BaSc3Te6 (C2/m), (021)-oriented surface
functional: r²SCAN
workfunction: 5.20 eV

Co3Be4B2 (P-62m), (20-21)-oriented surface, spin-restricted
functional: r²SCAN
workfunction: 4.93 eV

Mg2PbN (R-3m), (10-14)-oriented surface
functional: r²SCAN
workfunction: 3.87 eV

FePd (P4/nmm), (101)-oriented surface
functional: r²SCAN
workfunction: 4.36 eV